Computed values

| Crystal | Symmetry | Method | Static dielectric constant |
|---|---|---|---|
| BaSrTiZrO6 | F-43m, cubic | PBEsol | 176.9 |